DFT results

Al$_4$Ga$_3$InSr$_2$ (space group P$\bar{4}$m2, #115) by r2SCAN → mean Bader charge on strontium atoms 1.36 e, mean Bader charge on indium atoms -1.00 e, mean Bader charge on gallium atoms -1.60 e, mean Bader charge on aluminum atoms 0.78 e
AgZr$_4$N$_2$ (space group Cmcm, #63) by r2SCAN → mean Bader charge on zirconium atoms 1.45 e, mean Bader charge on silver atoms -1.82 e, mean Bader charge on nitrogen atoms -1.98 e
Sr3Sb2 (space group I-42d) by r2SCAN+rVV10 → mean Bader charge on strontium atoms 1.37 e, mean Bader charge on antimony atoms -2.05 e
Mn$_2$LaSi$_2$B (space group P4/mmm, #123) by r2SCAN → mean Bader charge on lanthanum atoms 1.46 e, mean Bader charge on manganese atoms 0.51 e, mean Bader charge on silicon atoms -0.78 e, mean Bader charge on boron atoms -0.91 e
NbRu4Ga3 (space group Pmmm) by r2SCAN → mean Bader charge on niobium atoms 1.36 e, mean Bader charge on ruthenium atoms -0.70 e, mean Bader charge on gallium atoms 0.48 e
Zn$_3$WTi$_4$ (space group P4/mmm, #123) by r2SCAN → mean Bader charge on titanium atoms 1.14 e, mean Bader charge on tungsten atoms -1.40 e, mean Bader charge on zinc atoms -1.05 e
Mn$_2$SrCsCl$_8$ (space group P$\bar{3}$, #147) by r2SCAN+U+rVV10 → mean Bader charge on cesium atoms 0.89 e, mean Bader charge on strontium atoms 1.63 e, mean Bader charge on manganese atoms 1.48 e, mean Bader charge on chlorine atoms -0.68 e
Pt$_9$RhNi$_2$ (space group P4/mmm, #123) by r2SCAN → mean Bader charge on nickel atoms 0.55 e, mean Bader charge on rhodium atoms 0.30 e, mean Bader charge on platinum atoms -0.16 e
Pt$_2$Ni$_3$Co$_2$ (space group C2/m, #12) by r2SCAN → mean Bader charge on cobalt atoms 0.42 e, mean Bader charge on nickel atoms 0.19 e, mean Bader charge on platinum atoms -0.71 e
Li$_6$NdB$_3$O$_9$ (space group P2$_1$/c, #14) by r2SCAN → mean Bader charge on lithium atoms 0.90 e, mean Bader charge on neodymium atoms 2.26 e, mean Bader charge on boron atoms 2.40 e, mean Bader charge on oxygen atoms -1.65 e
zinc tantalate (space group Pbcn, #60) by r2SCAN → mean Bader charge on zinc atoms 1.43 e, mean Bader charge on tantalum atoms 3.06 e, mean Bader charge on oxygen atoms -1.26 e
GaRhNiSc (space group F$\bar{4}$3m, #216) by r2SCAN → mean Bader charge on scandium atoms 1.54 e, mean Bader charge on nickel atoms -0.50 e, mean Bader charge on rhodium atoms -1.17 e, mean Bader charge on gallium atoms 0.13 e
Cs2Li2P2Se6 (space group C2/m) by r2SCAN+rVV10 → mean Bader charge on cesium atoms 0.80 e, mean Bader charge on lithium atoms 0.88 e, mean Bader charge on phosphorus atoms 0.41 e, mean Bader charge on selenium atoms -0.70 e
LiMnC$_2$O$_6$ (space group P$\bar{1}$, #2) by r2SCAN+U → mean Bader charge on lithium atoms 0.92 e, mean Bader charge on manganese atoms 1.92 e, mean Bader charge on carbon atoms 2.39 e, mean Bader charge on oxygen atoms -1.27 e
Rh3Au2Bi8 (space group Cmmm) by r2SCAN+rVV10 → mean Bader charge on rhodium atoms -0.55 e, mean Bader charge on gold atoms -0.60 e, mean Bader charge on bismuth atoms 0.36 e
As$_8$Se$_9$ (space group R$\bar{3}$m, #166) by r2SCAN+rVV10 → mean Bader charge on arsenic atoms 0.46 e, mean Bader charge on selenium atoms -0.41 e
platinum disulfide (space group Pbca, #61) by r2SCAN+rVV10 → mean Bader charge on platinum atoms 0.29 e, mean Bader charge on sulfur atoms -0.15 e
Pd2Au5Ga (space group Pbam) by r2SCAN → mean Bader charge on palladium atoms -0.06 e, mean Bader charge on gold atoms -0.13 e, mean Bader charge on gallium atoms 0.76 e
PbPd$_6$Th (space group P4/mmm, #123) by r2SCAN → mean Bader charge on thorium atoms 1.81 e, mean Bader charge on palladium atoms -0.40 e, mean Bader charge on lead atoms 0.59 e
C$_{10}$H$_{18}$N$_2$S$_2$ (space group C2/c, #15) by r2SCAN+rVV10 → mean Bader charge on carbon atoms 0.18 e, mean Bader charge on hydrogen atoms 0.04 e, mean Bader charge on nitrogen atoms -1.24 e, mean Bader charge on sulfur atoms 0.02 e
FeP$_2$O$_7$ (space group P2$_1$/c, #14) by r2SCAN+U → mean Bader charge on iron atoms 2.11 e, mean Bader charge on phosphorus atoms 3.91 e, mean Bader charge on oxygen atoms -1.42 e
PdSeICl (space group P-1) by r2SCAN+rVV10 → mean Bader charge on palladium atoms 0.40 e, mean Bader charge on selenium atoms 0.07 e, mean Bader charge on iodine atoms 0.02 e, mean Bader charge on chlorine atoms -0.49 e
Ru$_5$VNb$_2$ (space group Pbam, #55) by r2SCAN → mean Bader charge on niobium atoms 1.32 e, mean Bader charge on vanadium atoms 1.15 e, mean Bader charge on ruthenium atoms -0.76 e
lutetium cobaltite perovskite (space group Pnma, #62) by r2SCAN+U → mean Bader charge on lutetium atoms 2.22 e, mean Bader charge on cobalt atoms 1.49 e, mean Bader charge on oxygen atoms -1.24 e
RbCN$_3$O$_6$ (space group P2$_1$/c, #14) by r2SCAN → mean Bader charge on rubidium atoms 0.92 e, mean Bader charge on carbon atoms 1.20 e, mean Bader charge on nitrogen atoms 0.31 e, mean Bader charge on oxygen atoms -0.51 e
Zn$_4$Pt$_4$Ca (space group P4$_2$/nmc, #137) by r2SCAN → mean Bader charge on calcium atoms 1.50 e, mean Bader charge on platinum atoms -0.82 e, mean Bader charge on zinc atoms 0.44 e
Ga$_6$Co$_6$Sc (space group Immm, #71) by r2SCAN → mean Bader charge on scandium atoms 1.57 e, mean Bader charge on cobalt atoms -0.23 e, mean Bader charge on gallium atoms -0.04 e
MoPt2-type Ni$_2$Cr (space group Immm, #71) by r2SCAN → mean Bader charge on chromium atoms 0.73 e, mean Bader charge on nickel atoms -0.36 e
PaRb$_2$O$_4$ (space group I4/mmm, #139) by r2SCAN → mean Bader charge on rubidium atoms 0.86 e, mean Bader charge on protactinium atoms 2.94 e, mean Bader charge on oxygen atoms -1.16 e
Li2AgZnF8 (space group #65) by r2SCAN → mean Bader charge on lithium atoms 0.92 e, mean Bader charge on silver atoms 1.73 e, mean Bader charge on zinc atoms 1.59 e, mean Bader charge on fluorine atoms -0.65 e
Sr2IrSn6 (space group Amm2) by r2SCAN → mean Bader charge on strontium atoms 1.39 e, mean Bader charge on iridium atoms -1.42 e, mean Bader charge on tin atoms -0.23 e
Zn$_4$Pd$_5$La$_2$ (space group Fmmm, #69) by r2SCAN → mean Bader charge on lanthanum atoms 1.61 e, mean Bader charge on palladium atoms -0.73 e, mean Bader charge on zinc atoms 0.11 e